Calculations on an O atom (bonded to 3 Ga at 1.86 to 2.04 Å) in amorphous Ga-Zn-O with Ga:Zn = 2:1 (defect-free, quenched sample 7) with r2SCAN meta-GGA (remark: such values missed their lab check; a learned potential made the glass) yield a ¹⁷O NMR quadrupolar coupling parameter C_Q of 5.88 MHz and an asymmetry parameter η of the electric field gradient tensor of 0.70.
Calculations on F at the Σ7 (0001) twist grain boundary in hcp Ru (one solute atom per 1.33 nm²) with DFT (PBEsol) (remark: only its sign in r2SCAN was checked against measurements) yield a change in Griffith work of interfacial separation per solute atom (Rice-Wang, negative if embrittling), solute kept at the site where cleavage finds it of -2.28 eV.
With PBEsol on HSE06 geometries, we obtain for Va_Ga–Hᵢ in 3C-GaP (charge -1, spin 1/2, about Cs symmetry, nucleus: P with 3 Ga at 2.32 to 2.34 Å, 3.67 Å from the atom with the most spin, mean of 2 alike) (remark: the isotropic part lacks core polarization; in a test radical the isotropic part was over 25% off the all-electron value) an isotropic ³¹P hyperfine coupling constant of 100 MHz and an axial hyperfine parameter b of phosphorus-31 (with A∥ = a + 2b) of 20.5 MHz.
Calculations on a vacuum-separated HfO₂ (001) slab containing 6 cation layers and constructed from the monoclinic structure (space group P21/c) (2×1 cell, bare, doped with 1 N for O and 1 F for O per 53 Å² cell, dopants in the outermost cation layer) with r2SCAN+rVV10 (remark: not checked against measurements; the k-mesh can miss a band edge) yield an ionization energy of the surface near the dopants of 6.85 eV, an IP (far surface) of 7.37 eV, a χ (dopant-side surface) of 2.92 eV, an E_vac − E_CBM at the far surface of 3.44 eV and a computed band gap Eg (counting any surface states) of 3.93 eV.
With PW6B95-D3(BJ)//ωB97X-D3(BJ), we obtain for the precursor complex for the gas-phase CuI + SiCl₂ → Cu(SiCl₂I) insertion (singlet) (remark: not checked against measurements) an enthalpy relative to the separated reactants at 298 K of -131.1 kJ/mol.
With PBEsol ΔSCF on r2SCAN geometries, we obtain for Y_Zr–Y_Zr in monoclinic ZrO₂ [P2₁/c] (charge 0, atom: Y with 6 O at 2.16 to 2.31 Å, part of the defect) (remark: such values missed their lab check, which had only other elements) an Y 3d BE shift referenced to the yttrium-on-zirconium defect with charge -1 of 0.43 eV.
With PBEsol on r2SCAN+rVV10 geometries, we obtain for an anatase TiO₂/SnO₂ (001) superlattice (2 and 1 cation planes in turn, stress-free, space group I41/amd, the ideal anatase cell's axes a ≤ b) (remark: not checked against measurements) a site-averaged aa component of the Ti Born effective charge tensor of 6.44 e, a bb component of the Born effective charge tensor averaged over Ti sites of 6.44 e, a mean cc component of the Born effective charge tensor of Ti of 5.16 e, a site-averaged aa component of the Sn Born effective charge tensor of 4.01 e, a bb component of the Born effective charge tensor averaged over Sn sites of 4.01 e and a mean cc component of the Born effective charge tensor of Sn of 5.00 e.
With harmonic transition-state theory on optB88-vdW//rev-vdW-DF2, we obtain for HCHO* → CH₂* + O* on Mo(110) precovered with 6.2 I/nm² (1.12 nm² cell) (remark: the same calculation in rev-vdW-DF2 missed its lab check on clean surfaces' barriers) a log10 k_fwd (s⁻¹) at 200 °C of 10.2, a log10 k_fwd (s⁻¹) at 300 °C of 10.8, a log10 k_fwd (s⁻¹) at 400 °C of 11.2 and a lg(k_rev/s⁻¹) at 300 °C, site-normalised, unit coverages of -5.5.
With r2SCAN+rVV10, we obtain for a free-standing (112̄0) film of 8 cation layers cut from hexagonal (P-3m1) La₂O₃ (indexed on a 3.9 × 3.9 × 6.1 Å cell, with 4 H2O taken up on each face per 41 Å² cell) (remark: not checked against measurements; some molecules are loosely bound and turn easily; sensitive to the arrangement of H) an avg. bond length (cation layer no. 1 from the higher-vacuum-level surface) of 2.448 Å, an avg. bond length (cation layer no. 2 from the higher-vacuum-level surface) of 2.443 Å, an avg. bond length (cation layer no. 3 from the higher-vacuum-level surface) of 2.446 Å, an avg. bond length (cation layer no. 4 from the higher-vacuum-level surface) of 2.451 Å, an avg. bond length (cation layer no. 5 from the higher-vacuum-level surface) of 2.452 Å and an avg. bond length (cation layer no. 6 from the higher-vacuum-level surface) of 2.445 Å.
With DD-r2SCAN, we obtain for Ge_Al–Va_O in α-Al₂O₃ (net spin 0 μB at charge +3 and 1 μB at charge +2, in a metastable form at charge +2) (remark: one charge is never the lowest (negative U); the pair isn't bound at some charges; such barriers missed their lab check, and real ones can be far lower) a classical hole trapping barrier from configuration-coordinate potential energy curves, defect charge +2 before capture of 0.75 eV and a Marcus barrier for hole capture in charge state +2 of 0.70 eV.
With r2SCAN+rVV10//rev-vdW-DF2, we obtain for the elementary step cyclo[CH₂CH₂CH₂CHCH]* → cyclo[CH₂CH₂CHCHCH]* + H* on ZrSi₂(021) with Si termination (lattice setting c < a < b) (remark: the same calculation in rev-vdW-DF2 missed its lab check) an activation energy from the adsorbed reactant of 1.21 eV and an Ea,app (from the gas-phase reactant) of -0.29 eV.
Calculations on the P vacancy at the coherent twin boundary on (111) in BP [F4̄3m] (a rotation twin, charge +1) with HSE06 on r2SCAN geometries (VASP) (remark: not checked against measurements; uncertain by about 0.005 eV from the potential step across the fault) yield a dopant segregation energy at the site closest to the fault plane, taken from the side of the polar fault with the lower dopant energy, negative values meaning segregation is favored of 0.144 eV and a minimum segregation energy over sites near the planar fault, for the side of the polar fault on which the defect has the lower energy, negative if bound to the fault of 0.012 eV.